{"compound": "rhombohedral ordered In0.5Al0.5Te", "space_group": "R3m", "method": "r2SCAN+rVV10", "calculated Kane energy at the minimum direct band gap [eV]": 2.14}
{"compound": "monoclinic scandium gallium rhodium oxide (ScGa2RhO6)", "space_group": "P21/m", "method": "DFT (r2SCAN)", "E_form [eV/atom]": -2.2}